Compound	Symmetry	Functional	Calculated band gap [eV]
Mg2CdZnSe4	I-4	HSE06	2.74
tetragonal copper magnesium aluminum selenide (CuMg2AlSe4)	I-42m, tetragonal	HSE06	2.71
orthorhombic BaMg5Pd2 intermetallic	Immm, orthorhombic	r2SCAN+rVV10	0.00
cubic Ta3W5 intermetallic	Im-3m, cubic	r2SCAN	0.00